Calculated properties

Ru_Zr in monoclinic zirconium dioxide (P2₁/c) (charge -1, spin 1/2, about C1 symmetry, nucleus: O with 3 Zr at 2.09 to 2.15 Å, 2.72 Å from the atom with the most spin) was studied in hybrid DFT (HSE06), where its integrated p spin density inside the atomic PAW sphere equals 0.027 electrons.
Within DFT (r2SCAN), K_Ga in monoclinic gallium(III) oxide (on the Ga site with 6 O neighbours at a mean 2.00 Å, net spin 1 μB at charge +1 and 0 μB at charge 0) (remark: the same atoms are lower as another defect; the host also self-traps holes; such energies were too low in their lab check) is found to have a vertical hole photoionization energy of the defect in charge state +1 of 1.47 eV.
the reactant complex of the gas-phase addition MoO2(acac)2 + N2H4 → MoO(NH2NH)(acac)2(OH) (singlet; acac: acetylacetonate) was studied in ωB97X-D3(BJ), where its S_rel (298 K, 1 bar, separated reactants as zero) equals -154.3 J/(mol K) and its sum of Hirshfeld atomic charges Σq over the fragment from reactant 1 equals 0.04 e.
the reaction IrCp(CO)2* → IrCp(CO)* + CO* on Ir(211) precovered with 1.6 (Cp) per nm² (1.82 nm² cell) was studied in r2SCAN+rVV10//rev-vdW-DF2 (remark: the same calculation in rev-vdW-DF2 missed its lab check on clean surfaces' barriers), where its activation energy (Ea) relative to the adsorbed reactant state equals 0.05 eV, its apparent activation barrier, referenced to the gas-phase reactant equals -5.11 eV and its ΔEa,app (covered − clean), with gas-phase reference states equals 0.34 eV.
The (Sn_Ge–N_Ge) defect complex in diamond-cubic germanium (net spin 0 μB at charge +1 and 1 μB at charge 0) was studied in DFT (r2SCAN) (remark: depends on the cell's size; this method missed its lab check), where its E(+/0) - E_VBM equals 0.11 eV and its E_CBM - E(+/0) equals 0.34 eV.
Within harmonic transition-state theory on rev-vdW-DF2, the reaction Cu(CF3C(O)CC(CF3)O)(cod)* → Cu(cod)* + CF3C(O)CC(CF3)O* on Al/Cu-terminated θ-CuAl2(101) (cod: 1,5-cyclooctadiene) (remark: this method missed its lab check on barriers; the saddle has no imaginary mode on a rigid slab) is found to have a log10 of the forward rate constant in s⁻¹ at 200 °C of 10.1, a log10 of the forward rate constant in s⁻¹ at 300 °C of 10.5, a log10 of the forward rate constant in s⁻¹ at 400 °C of 10.8 and a log10 of the backward rate constant in site⁻¹ s⁻¹ at 300 °C and unit coverages of 3.0.
The band of the Si-O stretch of OH bonded to Si (mixed with the bend of OH bonded to Si; motion of the slab's own bonds; the 3rd highest in wavenumber of 3 such; one mode per cell) at the reacting site after the step O-H* + SiPh(OMe)3 → O-SiPh(OMe)2* + MeOH on α-cristobalite SiO₂(101) with a single-silanol density of 4.9 nm⁻² (1.6 nm² cell) was studied in r2SCAN+rVV10 (remark: the product may have lower forms), where its mean length of the bonds involved in the stretch equals 1.628 Å, its Cartesian interatomic force constant along the bond equals 26.6 eV/Å² and its weight of the assigned motion in the band equals 57 %.
Within DD-PBE0 on r2SCAN+rVV10 geometries, PbTiO₃ perovskite ((111) film at +2% biaxial strain, space group Cm) (remark: not checked against measurements) is found to have a calculated bandgap energy of 2.89 eV.
A Zn atom (bonded to 4 O at 1.92 to 2.00 Å) (the lower in coupling of 2 such) in amorphous indium zinc oxide with an atomic In:Zn ratio of 1:3 (defect-free, quenched sample 7) was studied in r2SCAN with semicore states (remark: such values missed their lab check; a learned potential made the glass), where its ⁶⁷Zn quadrupole coupling constant (C_Q) equals 16.3 MHz.
Within DD-RSH-CAM, Au_Ga in cubic gallium phosphide (remark: this charge state isn't settled) is found to have an Au–P nearest-neighbour bond length for charge +1 of 2.37 Å and an Au dopant offset from the lattice site at q = +1 of 0.11 Å.
The (V_Hf–W_Hf) defect complex in m-hafnia (charge -1, spin 1/2, about C1 symmetry, nucleus: W with 7 O at 1.75 to 2.30 Å, part of the defect, 3.67 Å from the atom with the most spin) was studied in hybrid DFT (HSE06) (remark: transition-metal guests' couplings missed their lab check; this charge is never the stable one; the PAW potential made test molecules' isotropic parts too large; the isotropic part lacks core polarization; in a test radical the isotropic part was over 25% off the all-electron value), where its ¹⁸³W Fermi contact coupling a_iso equals -0.47 MHz.
aqueous [Zr(C3H3O4)(OH)(H2O)4]²⁺ (pentagonal bipyramidal, singlet, ligand bound by 2 carboxyl O, protonated at carboxyl O; ligand, in any protonation state: malonate) was studied in ωB97M-V/SMD//B3LYP-D4 with no outer waters, where its net atomic charge of zirconium from intrinsic atomic orbitals equals 1.78 e, its malonate group charge from IAO analysis equals -0.36 e, its net charge of the coordinated OH group in the intrinsic atomic orbital basis equals -0.29 e, its mean IAO charge of the aqua ligands equals 0.22 e and its net atomic charge of the most positive H from IAO population analysis equals 0.451 e.
Within hybrid DFT (HSE06), an O atom (bonded to 2 Al at 1.74 to 1.76 Å and 1 Zn at 1.93 Å; bonded to the added Zn; 3.1 Å into the amorphous Al2O3 from the interface) at Zn on Al's site (charge -1; 2.1 Å into the amorphous Al2O3 from the interface) in a stack of amorphous Al2O3 on amorphous InGaZn4O7 (remark: one small model of the interface) is found to have a ground-state IAO charge of O of -1.00 e.
The (Ti_Mg–Al_Mg) defect complex in periclase (magnesium oxide) (charge +1, spin 1, about C2v symmetry, nucleus: Ti with 6 O at 2.14 to 2.17 Å, part of the defect and with the most spin) was studied in PBEsol on HSE06 geometries (remark: transition-metal guests' couplings missed their lab check; much of the isotropic part may be the PAW potential's error; the orbital term is left out, and may be large), where its isotropic part of the ⁴⁷Ti hyperfine tensor equals 27.2 MHz.
Within r2SCAN+rVV10, the ligand transfer F* + B(CH3)3 → CH3* + BF(CH3)2, which hands CH3 to a top Mg atom (originally bonded to 5 F) on MgF₂(110) slab (1.58 nm² cell) is found to have a carbon-magnesium distance in the transition-state geometry, for the bond that forms of 2.28 Å, a boron-fluorine distance in the transition-state geometry, for the bond that forms of 1.51 Å, a B-C separation at the saddle point (bond broken in the reaction) of 2.44 Å and a lower limit of the imaginary vibrational frequency at the transition state of 163 cm^-1.
Within DFT (r2SCAN), an O atom (bonded to 4 In; 2.76 Å from the defect) at an O vacancy with one H 2.4 Å away (charge -1; as H on metal; the missing O was bonded to 1 In and 2 Zn; the metals nearest to the vacant site are Zn at 1.5 Å, Zn at 1.6 Å, In at 2.4 Å, Zn at 2.8 Å and Zn at 2.9 Å) in amorphous mixed oxide of indium, gallium and zinc in the atomic proportions 5:1:6 (remark: not checked against measurements; a learned potential made the glass; it may ionize in a larger cell; metals trap two of the electrons, and in HSE06 such forms are almost never as stable as charge +1; without the cell's charged background, about 0.2 eV higher per unit of positive charge; with the core hole its sign may differ) is found to have an initial-state contribution to the O 1s binding energy shift from the average over O atoms in the defect-free film of 0.34 eV and an initial-state chemical shift of the O 1s XPS binding energy from the same atom's defect-free value of 0.29 eV.